- MoReS4 (space group Pc), isolated sheet, 2 layers: WC workfunction 4.42 eV
- NbFe4Pt5(110) slab (space group P4/mmm), 7.7 Å film: DFT (r2SCAN) workfunction 4.78 eV
- CaC12 (space group P6/mmm), isolated sheet, 1 layer: HSE12s (remark: doubtful) workfunction 3.53 eV
- ScPd4As2(001) slab (space group P4_2/mnm), 10.0 Å film: DFT (LDA) workfunction 4.79 eV
- RuRh2Pt (space group I4/mmm), (100) surface, 7.6 Å film: DFT (r2SCAN) workfunction 5.22 eV
- MgScNiCu(110) slab (space group F-43m), 8.8 Å film: DFT-PBEsol workfunction 3.60 eV
- Ag2In, (101)-cut slab, about 8 Å thick ({610} on the underlying cubic axes), with Bi for the outermost In: HISS workfunction 4.27 eV
- BaIr4Si4 (space group I4/m), (001) surface, 4.1 Å film: DFT (r2SCAN) workfunction 4.15 eV
- Ca3Mg2Al (space group P4/mmm), (110) surface, 10.8 Å film: DFT (LDA) workfunction 3.24 eV
- CaAu3Zn3 (space group P63/m), (0001) surface, 6.3 Å film: HSE12 workfunction 3.47 eV
- hexagonal Laves phase HfFe2(10-10) slab, 8.4 Å film: DFT (r2SCAN) workfunction 3.93 eV
- Co2PtNi2(110) slab (space group I4/mmm), 3.6 Å film: hybrid DFT (HSE06) (remark: doubtful: the cells may be in different spin or electronic states, so their differences needn't come from the stated change) workfunction 4.72 eV